Simulation summary

r2SCAN+SOC gives TiMoN₂ in P3̄m1, No. 164 (remark: doubtful: it includes the strain energy of another functional's geometry) a formation energy of -1.11 eV per atom.